First-principles data

1. Ca2ZrN2 [P-3m1]: anisotropic Eliashberg theory in PBEsol anisotropic Eliashberg Tc 0.0 K
2. AgCd2AlS4 [Pmn21], (010) surface: r2SCAN meta-GGA surface energy γ 0.41 J m-2
3. monoclinic RbCO2N4 [C2/c, monoclinic]: G0W0 with spin-orbit coupling calculated Eg 4.18 eV
4. orthorhombic Ti3GeO8 [Cmmm, orthorhombic]: r2SCAN+rVV10 ρ_calc 4.73 g/cm3, formation energy with respect to competing phases 29 meV atom⁻¹, cohesive energy 6.45 eV atom⁻¹